Calculated properties

Calculations on an O atom (bonded to 3 In; to 4 In without the defect; 3.22 Å from the defect) at an O vacancy holding two H (charge +2; as one H on metal and a hydroxyl; the missing O was bonded to 1 In, 2 Ga and 1 Zn; nearest metals Ga at 1.7 Å, Zn at 2.0 Å, In at 2.2 Å, Ga at 2.9 Å and In at 3.8 Å) in amorphous In-Ga-Zn oxide (In:Ga:Zn = 2:1:1) with DFT-r2SCAN (remark: not checked against measurements; a learned potential made the glass; without the cell's charged background, about 0.2 eV higher per unit of positive charge; with the core hole its sign may differ) yield an O 1s XPS binding energy shift (initial-state approximation) referenced to the mean of all O sites in the defect-free film of 0.20 eV and an initial-state O 1s core-level shift (CLS) from the same atom's binding energy in the pristine structure of -0.06 eV.
Calculations on an O atom (bonded to 1 Ga and 2 Zn; 3.33 Å from the defect) at an O vacancy (charge 0; the missing O was bonded to 2 Ga and 1 Zn; nearest metals Ga at 1.2 Å, Ga at 1.6 Å, Zn at 2.5 Å, Ga at 3.1 Å and Ga at 3.3 Å) in amorphous ternary oxide containing gallium and zinc in a mole ratio of 5 to 1 with DFT-r2SCAN (remark: not checked against measurements; a learned potential made the glass; with the core hole its sign may differ) yield an O 1s XPS binding energy shift (initial-state approximation) referenced to the mean of all O sites in the defect-free film of -0.59 eV and an initial-state O 1s core-level shift (CLS) from the same atom's binding energy in the pristine structure of 0.02 eV.
Calculations on an O atom (bonded to 4 In; 2.56 Å from the defect) at an O vacancy holding one H (charge +1; as H on metal; the missing O was bonded to 4 In; nearest metals In at 2.0 Å, In at 2.2 Å, In at 2.2 Å, In at 2.3 Å and Ga at 3.3 Å) in amorphous mixed oxide of indium, gallium and zinc in the atomic proportions 3:2:1 with DFT-r2SCAN (remark: not checked against measurements; a learned potential made the glass; without the cell's charged background, about 0.2 eV higher per unit of positive charge; with the core hole its sign may differ) yield an O 1s XPS binding energy shift (initial-state approximation) referenced to the mean of all O sites in the defect-free film of 0.01 eV and an initial-state O 1s core-level shift (CLS) from the same atom's binding energy in the pristine structure of 0.43 eV.
Calculations on an O atom (bonded to 1 In and 2 Ga; 2.79 Å from the defect) at interstitial H (charge -1; as a hydroxyl; nearest metals Ga at 2.4 Å, Zn at 2.5 Å, In at 2.6 Å, Zn at 2.8 Å and Zn at 2.8 Å) in amorphous In-Ga-Zn oxide (In:Ga:Zn = 1:3:2) with DFT-r2SCAN (remark: not checked against measurements; a learned potential made the glass; metals trap two of the electrons, and in HSE06 such forms are almost never as stable as charge +1; without the cell's charged background, about 0.2 eV higher per unit of positive charge; with the core hole its sign may differ) yield an O 1s XPS binding energy shift (initial-state approximation) referenced to the mean of all O sites in the defect-free film of 0.15 eV and an initial-state O 1s core-level shift (CLS) from the same atom's binding energy in the pristine structure of 0.03 eV.
Calculations on an O atom (neighbours Zn at 1.90 Å (which has 5 O), Zn at 2.00 Å (4 O), In at 2.13 Å (5 O); 2.42 Å from the defect) at an O vacancy with one H 2.4 Å away (charge -1; as H on metal; the missing O was bonded to 2 Ga and 1 Zn; the metals nearest to the vacant site are Zn at 1.4 Å, Ga at 1.4 Å, Ga at 2.0 Å, Zn at 3.4 Å and Zn at 3.7 Å) in amorphous phase of InGaZnO4 (3 K/ps quench) with DFT-r2SCAN (remark: not checked against measurements; a learned potential made the glass; it may ionize in a larger cell; metals trap two of the electrons, and in HSE06 such forms are almost never as stable as charge +1; without the cell's charged background, about 0.2 eV higher per unit of positive charge; with the core hole its sign may differ) yield an O 1s XPS binding energy shift (initial-state approximation) referenced to the mean of all O sites in the defect-free film of -0.90 eV and an initial-state O 1s core-level shift (CLS) from the same atom's binding energy in the pristine structure of -0.55 eV.
Calculations on an O atom (bonded to 2 In and 3 Zn; 2.66 Å from the defect) at an O vacancy holding two H (charge +2; as one H on metal and a hydroxyl; the missing O was bonded to 2 In and 2 Zn; nearest metals Zn at 1.8 Å, In at 2.4 Å, In at 2.4 Å, Zn at 2.8 Å and Zn at 3.6 Å) in amorphous In-Zn oxide (In:Zn = 1:5) with DFT-r2SCAN (remark: not checked against measurements; a learned potential made the glass; without the cell's charged background, about 0.2 eV higher per unit of positive charge; with the core hole its sign may differ) yield an O 1s XPS binding energy shift (initial-state approximation) referenced to the mean of all O sites in the defect-free film of 0.48 eV and an initial-state O 1s core-level shift (CLS) from the same atom's binding energy in the pristine structure of 0.17 eV.
With DFT-r2SCAN, we obtain for an O atom (bonded to 1 In and 3 Zn; 3.09 Å from the defect) at an O vacancy holding two H (charge 0; as two H on metals; the missing O was bonded to 2 In and 2 Zn; nearest metals Zn at 1.9 Å, In at 2.4 Å, Zn at 2.6 Å, In at 2.8 Å and Zn at 3.0 Å) in amorphous In-Zn oxide (In:Zn = 1:2) (remark: not checked against measurements; a learned potential made the glass; with the core hole its sign may differ) an O 1s XPS binding energy shift (initial-state approximation) referenced to the mean of all O sites in the defect-free film of 0.27 eV and an initial-state O 1s core-level shift (CLS) from the same atom's binding energy in the pristine structure of 0.02 eV.
Calculations on an O atom (bonded to 2 In and 1 Ga; 3.90 Å from the defect) at interstitial H (charge -1; as a hydroxyl; nearest metals Zn at 2.4 Å, In at 2.5 Å, Zn at 2.7 Å, In at 2.9 Å and In at 3.0 Å) in amorphous mixed oxide of indium, gallium and zinc in the atomic proportions 2:1:2 with DFT-r2SCAN (remark: not checked against measurements; a learned potential made the glass; it may ionize in a larger cell; metals trap two of the electrons, and in HSE06 such forms are almost never as stable as charge +1; without the cell's charged background, about 0.2 eV higher per unit of positive charge; with the core hole its sign may differ) yield an O 1s XPS binding energy shift (initial-state approximation) referenced to the mean of all O sites in the defect-free film of 0.10 eV and an initial-state O 1s core-level shift (CLS) from the same atom's binding energy in the pristine structure of -0.14 eV.
Calculations on an O atom (bonded to 3 In and 1 Ga; 3.20 Å from the defect) at interstitial H (charge +1; as a hydroxyl; nearest metals Ga at 2.4 Å, Ga at 2.5 Å, In at 2.6 Å, In at 2.6 Å and In at 2.7 Å) in amorphous ternary oxide containing indium and gallium in a mole ratio of 1 to 1 with DFT-r2SCAN (remark: not checked against measurements; a learned potential made the glass; without the cell's charged background, about 0.2 eV higher per unit of positive charge; with the core hole its sign may differ) yield an O 1s XPS binding energy shift (initial-state approximation) referenced to the mean of all O sites in the defect-free film of 0.34 eV and an initial-state O 1s core-level shift (CLS) from the same atom's binding energy in the pristine structure of 0.03 eV.
Calculations on an O atom (bonded to 3 In and 1 Zn; 3.38 Å from the defect) at an O vacancy (charge +2; the missing O was bonded to 3 In; nearest metals In at 2.2 Å, In at 2.4 Å, In at 2.7 Å, Ga at 2.8 Å and Zn at 3.3 Å) in amorphous mixed oxide of indium, gallium and zinc in the atomic proportions 2:3:1 with DFT-r2SCAN (remark: not checked against measurements; a learned potential made the glass; without the cell's charged background, about 0.2 eV higher per unit of positive charge; with the core hole its sign may differ) yield an O 1s XPS binding energy shift (initial-state approximation) referenced to the mean of all O sites in the defect-free film of 0.32 eV and an initial-state O 1s core-level shift (CLS) from the same atom's binding energy in the pristine structure of 0.26 eV.
Calculations on an O atom (bonded to 2 Ga and 1 Zn; to 2 Ga and 2 Zn without the defect; 2.72 Å from the defect) at an O vacancy (charge +2; the missing O was bonded to 2 Ga and 2 Zn; nearest metals Zn at 2.1 Å, Ga at 2.5 Å, Zn at 2.5 Å, Ga at 3.3 Å and Ga at 3.3 Å) in amorphous mixed oxide of indium, gallium and zinc in the atomic proportions 1:3:6 with DFT-r2SCAN (remark: not checked against measurements; a learned potential made the glass; includes a lasting rearrangement of the glass; without the cell's charged background, about 0.2 eV higher per unit of positive charge; with the core hole its sign may differ) yield an O 1s XPS binding energy shift (initial-state approximation) referenced to the mean of all O sites in the defect-free film of 0.42 eV and an initial-state O 1s core-level shift (CLS) from the same atom's binding energy in the pristine structure of -0.41 eV.
Calculations on an O atom (bonded to 1 In and 3 Zn; 2.80 Å from the defect) at interstitial H (charge -1; as H on metal; nearest metals Zn at 1.6 Å, In at 1.9 Å, Zn at 2.4 Å, Zn at 2.5 Å and Ga at 2.9 Å) in amorphous mixed oxide of indium, gallium and zinc in the atomic proportions 2:1:3 with DFT-r2SCAN (remark: not checked against measurements; a learned potential made the glass; usually not the lowest form at this charge; without the cell's charged background, about 0.2 eV higher per unit of positive charge; with the core hole its sign may differ) yield an O 1s XPS binding energy shift (initial-state approximation) referenced to the mean of all O sites in the defect-free film of -0.72 eV and an initial-state O 1s core-level shift (CLS) from the same atom's binding energy in the pristine structure of -0.06 eV.
Calculations on an O atom (bonded to 1 In and 2 Zn; 3.55 Å from the defect) at an O vacancy (charge 0; the missing O was bonded to 2 In and 2 Zn; nearest metals In at 1.8 Å, In at 1.9 Å, Zn at 2.0 Å, Zn at 2.6 Å and Ga at 3.7 Å) in amorphous mixed oxide of indium, gallium and zinc in the atomic proportions 5:1:6 with DFT-r2SCAN (remark: not checked against measurements; a learned potential made the glass; with the core hole its sign may differ) yield an O 1s XPS binding energy shift (initial-state approximation) referenced to the mean of all O sites in the defect-free film of -0.53 eV and an initial-state O 1s core-level shift (CLS) from the same atom's binding energy in the pristine structure of -0.10 eV.
With DFT-r2SCAN, we obtain for an O atom (of a hydroxyl; neighbours In at 2.14 Å (which has 4 O), In at 2.20 Å (5 O), In at 2.58 Å (6 O); H at 1.002 Å; 1.0 Å from the defect) at an O vacancy holding two H (charge +2; as one H on metal and a hydroxyl; the missing O was bonded to 3 In; nearest metals In at 1.9 Å, In at 2.2 Å, In at 2.7 Å, In at 3.1 Å and In at 3.3 Å) in amorphous ternary oxide containing indium and zinc in a mole ratio of 5 to 1 (remark: not checked against measurements; a learned potential made the glass; without the cell's charged background, about 0.2 eV higher per unit of positive charge; with the core hole its sign may differ) an O 1s XPS binding energy shift (initial-state approximation) referenced to the mean of all O sites in the defect-free film of 0.80 eV and an initial-state O 1s core-level shift (CLS) from the same atom's binding energy in the pristine structure of 0.59 eV.
Calculations on an O atom (bonded to 2 In and 3 Zn; to 2 In and 2 Zn without the defect; 3.62 Å from the defect) at an O vacancy with one H 4.1 Å away (charge -1; as H on metal; the missing O was bonded to 2 In and 2 Zn; the metals nearest to the vacant site are Zn at 1.6 Å, In at 1.8 Å, In at 2.5 Å, In at 3.1 Å and Zn at 3.3 Å) in amorphous ternary oxide containing indium and zinc in a mole ratio of 1 to 1 with DFT-r2SCAN (remark: not checked against measurements; a learned potential made the glass; metals trap two of the electrons, and in HSE06 such forms are almost never as stable as charge +1; without the cell's charged background, about 0.2 eV higher per unit of positive charge; with the core hole its sign may differ) yield an O 1s XPS binding energy shift (initial-state approximation) referenced to the mean of all O sites in the defect-free film of -0.34 eV and an initial-state O 1s core-level shift (CLS) from the same atom's binding energy in the pristine structure of -0.14 eV.
Calculations on an O atom (neighbours Ga at 1.89 Å (which has 4 O), Ga at 1.92 Å (4 O), Ga at 1.94 Å (4 O)) in amorphous In-Ga oxide (In:Ga = 1:5) (defect-free, quenched sample 4) with DFT-r2SCAN (remark: not checked against measurements; a learned potential made the glass) yield an O 1s XPS binding energy shift (initial-state approximation) referenced to the mean of all O sites in the defect-free film of 1.01 eV.
With DFT-r2SCAN, we obtain for an O atom (bonded to 4 In; 2.34 Å from the defect) at interstitial H (charge -1; as a hydroxyl; nearest metals In at 2.6 Å, In at 2.7 Å, In at 2.8 Å, In at 2.8 Å and In at 2.9 Å) in a-In2O3 (remark: not checked against measurements; a learned potential made the glass; metals trap two of the electrons, and in HSE06 such forms are almost never as stable as charge +1; includes a lasting rearrangement of the glass; without the cell's charged background, about 0.2 eV higher per unit of positive charge; with the core hole its sign may differ) an O 1s XPS binding energy shift (initial-state approximation) referenced to the mean of all O sites in the defect-free film of -0.11 eV and an initial-state O 1s core-level shift (CLS) from the same atom's binding energy in the pristine structure of -0.18 eV.
With DFT-r2SCAN, we obtain for an O atom (neighbours Ga at 1.84 Å (which has 4 O), Ga at 1.89 Å (5 O), Ga at 2.22 Å (5 O); 3.43 Å from the defect) at an O vacancy (charge 0; the missing O was bonded to 3 Ga; nearest metals Ga at 1.5 Å, Ga at 1.6 Å, Ga at 2.6 Å, Ga at 3.5 Å and Zn at 3.5 Å) in amorphous mixed oxide of indium, gallium and zinc in the atomic proportions 1:4:1 (remark: not checked against measurements; a learned potential made the glass; with the core hole its sign may differ) an O 1s XPS binding energy shift (initial-state approximation) referenced to the mean of all O sites in the defect-free film of -0.45 eV and an initial-state O 1s core-level shift (CLS) from the same atom's binding energy in the pristine structure of -0.89 eV.
With DFT-r2SCAN, we obtain for an O atom (bonded to 1 Ga and 2 Zn; to 1 Ga and 3 Zn without the defect; 2.65 Å from the defect) at an O vacancy (charge 0; the missing O was bonded to 3 Ga; nearest metals Ga at 1.4 Å, Ga at 1.7 Å, Ga at 2.4 Å, Zn at 3.4 Å and Zn at 3.7 Å) in amorphous ternary oxide containing gallium and zinc in a mole ratio of 1 to 2 (remark: not checked against measurements; a learned potential made the glass; includes a lasting rearrangement of the glass; with the core hole its sign may differ) an O 1s XPS binding energy shift (initial-state approximation) referenced to the mean of all O sites in the defect-free film of -0.31 eV and an initial-state O 1s core-level shift (CLS) from the same atom's binding energy in the pristine structure of -0.32 eV.
Calculations on an O atom (bonded to 1 In and 3 Zn; 2.55 Å from the defect) at an O vacancy (charge +2; the missing O was bonded to 1 In and 3 Zn; nearest metals Zn at 2.2 Å, Zn at 2.2 Å, In at 2.6 Å, Zn at 2.6 Å and Zn at 3.5 Å) in amorphous In-Zn oxide (In:Zn = 1:3) with DFT-r2SCAN (remark: not checked against measurements; a learned potential made the glass; without the cell's charged background, about 0.2 eV higher per unit of positive charge; with the core hole its sign may differ) yield an O 1s XPS binding energy shift (initial-state approximation) referenced to the mean of all O sites in the defect-free film of 0.23 eV and an initial-state O 1s core-level shift (CLS) from the same atom's binding energy in the pristine structure of 0.29 eV.
Calculations on an O atom (bonded to 1 Ga and 3 Zn; 3.06 Å from the defect) (the lower in shift of 2 such) at interstitial H (charge -1; as H on metal; nearest metals Zn at 1.6 Å, In at 1.9 Å, Ga at 2.5 Å, Ga at 3.0 Å and Ga at 3.4 Å) in amorphous mixed oxide of indium, gallium and zinc in the atomic proportions 1:1:2 with DFT-r2SCAN (remark: not checked against measurements; a learned potential made the glass; usually not the lowest form at this charge; includes a lasting rearrangement of the glass; without the cell's charged background, about 0.2 eV higher per unit of positive charge; with the core hole its sign may differ) yield an O 1s XPS binding energy shift (initial-state approximation) referenced to the mean of all O sites in the defect-free film of -0.16 eV and an initial-state O 1s core-level shift (CLS) from the same atom's binding energy in the pristine structure of 0.03 eV.
Calculations on an O atom (bonded to 3 In and 1 Ga; 3.74 Å from the defect) at interstitial H (charge +1; as a hydroxyl; nearest metals In at 2.6 Å, In at 2.6 Å, In at 2.6 Å, In at 2.8 Å and In at 3.2 Å) in amorphous ternary oxide containing indium and gallium in a mole ratio of 3 to 1 with DFT-r2SCAN (remark: not checked against measurements; a learned potential made the glass; includes a lasting rearrangement of the glass; without the cell's charged background, about 0.2 eV higher per unit of positive charge; with the core hole its sign may differ) yield an O 1s XPS binding energy shift (initial-state approximation) referenced to the mean of all O sites in the defect-free film of 0.01 eV and an initial-state O 1s core-level shift (CLS) from the same atom's binding energy in the pristine structure of 0.00 eV.
With DFT-r2SCAN, we obtain for an O atom (bonded to 1 In and 2 Ga; 2.61 Å from the defect) at interstitial H (charge +1; as a hydroxyl; nearest metals Ga at 2.3 Å, In at 2.6 Å, In at 2.6 Å, Ga at 2.7 Å and Ga at 2.7 Å) in amorphous ternary oxide containing indium and gallium in a mole ratio of 1 to 2 (remark: not checked against measurements; a learned potential made the glass; without the cell's charged background, about 0.2 eV higher per unit of positive charge; with the core hole its sign may differ) an O 1s XPS binding energy shift (initial-state approximation) referenced to the mean of all O sites in the defect-free film of -0.02 eV and an initial-state O 1s core-level shift (CLS) from the same atom's binding energy in the pristine structure of 0.05 eV.
Calculations on an O atom (bonded to 3 In and 1 Zn; 2.56 Å from the defect) at an O vacancy with one H 2.5 Å away (charge -1; as H on metal; the missing O was bonded to 2 In, 1 Ga and 1 Zn; the metals nearest to the vacant site are In at 1.8 Å, In at 1.9 Å, In at 2.7 Å, In at 3.3 Å and Ga at 3.6 Å) in amorphous In-Ga-Zn oxide (In:Ga:Zn = 5:1:3) with DFT-r2SCAN (remark: not checked against measurements; a learned potential made the glass; it may ionize in a larger cell; metals trap two of the electrons, and in HSE06 such forms are almost never as stable as charge +1; without the cell's charged background, about 0.2 eV higher per unit of positive charge; with the core hole its sign may differ) yield an O 1s XPS binding energy shift (initial-state approximation) referenced to the mean of all O sites in the defect-free film of 0.00 eV and an initial-state O 1s core-level shift (CLS) from the same atom's binding energy in the pristine structure of -0.08 eV.